First-principles data

Task: estimate the PBE result for the (10-10) face of breithauptite (NiSb) (No. 194) (thickness t = 3.4 Å).
Answer: work function 4.86 eV

Q: What does LDA give for the neutral Ge vacancy (V_Ge) in RuPd₂NiGe₂ (No. 115) (24-atom supercell)?
A: The density of states within about 0.4 eV of the Fermi level is 0.707 states/eV per atom.

In experiments on ZrO2 (phase not stated), the electron affinity is 2.07 eV.
Q: What does PBEsol give for the (001) surface of monoclinic ZrO2 (P21/c) (10.4 Å film)?
A: The electron affinity is 3.50 eV.

Q: What does PET-OMat-S (machine-learned potential) give for CuNi11Al4 (Pm-3m)?
A: The highest zone-centre vibration of the computed cell is 343.2 cm⁻¹ and the energy of mixing from Cu3Al and Ni3Al in the Fm-3m structure is -18.38 meV/atom.

Q: What does PBE give for BiSeCl(010) (No. 62) (thickness t = 6.2 Å)?
A: The electron affinity is 4.26 eV.

Task: estimate the PBEsol result for Ga₂Al₂SbAs₃ (No. 42).
Answer: mean distance from As to its 4 nearest neighbours 2.471 Å

Task: estimate the PBE result for a neutral O self-interstitial (Oᵢ) in rock-salt ZnO (No. 225) (O-rich limit, 32-atom supercell).
Answer: formation energy 1.82 eV

Task: estimate the SevenNet-0 (machine-learned potential) result for a neutral Y-on-Sc antisite (site 1 of 2) in Y2Sc3N5 (C2/m) (30-atom cell, from the pure elements).
Answer: formation energy 0.57 eV

Q: What does r2SCAN give for ZrTiN(100) (No. 31) (thickness t = 4.8 Å)?
A: The work function is 3.35 eV.

Q: What does PBE+D3(BJ) give for a 2D sheet of PtSTe (No. 186) (1-layer slab)?
A: The cleavage energy is 1.11 J/m2.

Q: What does PBE give for delta′-NbN(10-10) (thickness t = 12.8 Å)?
A: The density of states within about 0.2 eV of the Fermi level is 0.425 states/eV per atom.

Task: estimate the PBE result for VTaC₂(11-20) (No. 166) (thickness t = 4.6 Å).
Answer: work function 4.17 eV

Q: What does LDA give for BaSrHfTiO₆ (No. 25) (remark: doubtful: it includes the strain energy of another functional's geometry)?
A: The energy of mixing from BaSrTi2O6 and BaSrHf2O6 in the P4mm structure is 6.865 meV/atom.

Task: estimate the PET-OMat-S (machine-learned potential) result for ordered Mg₀.₂Zn₀.₈S(11-20) (No. 160) (thickness t = 5.8 Å).
Answer: surface energy 0.45 J/m2

Task: estimate the PBE result for the (001) surface of bcc Fe (Im-3m) (4.3 Å film).
Answer: net magnetic moment 2.84 μB/atom

Task: estimate the PBEsol result for Li₄Ag₂PbBi (No. 160) (remark: without LO-TO splitting).
Answer: highest zone-center phonon frequency 315 cm-1

Q: What does PBE give for B20 CoSi(001) (No. 198) (thickness t = 6.6 Å)?
A: The mean distance to the nearest neighbour is 2.311 Å, the distance between the film's outermost nuclei is 5.140 Å and the shortest distance between two atoms is 2.291 Å.

Q: What does PBE give for Hf3Fe3Pb2Ge (P-6)?
A: The volume is 18.5 Å³/atom.

Task: estimate the PBE result for a (111) film of Ni3Fe (about 8 Å thick, with Co for the outermost Ni).
Answer: mean distance to the nearest neighbour 2.455 Å, height between the outermost atoms 6.071 Å and distance from a replaced site to the nearest atom of the rest of the film 2.440 Å

Task: estimate the PBE result for Mg₂HgZn₂Te₅(11-20) (No. 160) (thickness t = 6.8 Å).
Answer: electron affinity 3.76 eV

Q: What does PET-MAD-S 1.6 (machine-learned potential) give for Pb₈SSe₃Te₄ (No. 12)?
A: The shear modulus (Hill average) is 21.52 GPa, the Young's modulus (Hill average) is 55.44 GPa and the Poisson's ratio (Hill average) is 0.288.

Task: estimate the WC result for CoCuAl₃(11-20) (No. 156) (thickness t = 8.1 Å) (remark: doubtful: it includes the strain energy of another functional's geometry).
Answer: surface energy 1.76 J/m2

Q: What does PBEsol give for La₂Y₂Sc₃AlO₁₂ (No. 81)?
A: The mean electron effective mass is 0.89 m_e.

Q: What does PBEsol give for an I-for-S substitution (I_S) in a sheet of GeSSe (on 1 of 12 sublattice sites) (remark: doubtful)?
A: The work function is 5.81 eV.

Q: What does r2SCAN give for an As-for-Se substitution (As_Se) (site 3 of 4) in ordered ZnS₀.₂₅Se₀.₇₅ (No. 8) (16.7% As doping)?
A: The lattice constant a is 13.48 Å, the lattice constant b is 7.952 Å, the lattice constant c is 6.864 Å, the mean distance from the doped site to its 4 nearest neighbours is 2.412 Å and the change in volume per atom is -0.308 %.

Task: estimate the PBEsol result for PtNiAl₂(100) (No. 4) (thickness t = 9.5 Å).
Answer: mean distance to the nearest neighbour 2.454 Å, distance between the film's outermost nuclei 7.729 Å and shortest distance between two atoms 2.413 Å

Q: What does r²SCAN+rVV10 give for W substituting for Mo in NbMoN2 (P-6m2) (1 in 9)?
A: The density of states within about 0.4 eV of the Fermi level is 0.549 states/eV per atom.

Q: What does PBE give for SrCaIr₃O₈ (No. 160)?
A: The density of states within about 0.4 eV of the Fermi level is 0.468 states/eV per atom.

Q: What does HSE06@PBE give for a neutral O vacancy (site 2 of 4) in CdInAlO4 (R3m) (28-atom cell)?
A: The calculated widest gap near the Fermi level is 1.414 eV and the calculated gap between filled and empty levels is 0.427 eV.

Q: What does HSE06 give for Ge₆Si₆SeN₁₅ (No. 146)?
A: The calculated widest gap near the Fermi level is 2.590 eV and the calculated gap between filled and empty levels is 0.000 eV.

Q: What does LDA give for Hg₂AsI(11-20) (No. 160) (thickness t = 4.4 Å)?
A: The mean distance to the nearest neighbour is 2.570 Å, the distance between the film's outermost nuclei is 3.184 Å and the shortest distance between two atoms is 2.489 Å.

Task: estimate the PET-MAD-S 1.6 (machine-learned potential) result for a neutral Sn-on-S antisite (site 1 of 3) in TaSn2S6 (P-3m1) (36-atom cell, from the pure elements) (remark: doubtful: it includes the strain energy of another functional's geometry).
Answer: formation energy 2.70 eV